Simulation summary

When ZrLa3O (Pm-3m) is calculated with DFT-PBEsol, the average volume per atom is 25.0 Å³/atom.
We ran DFT (LDA) on AuGaO3 (Cmmm) (remark: doubtful: it includes the strain energy of another functional's geometry) and found that its formation energy is -1.25 eV atom⁻¹.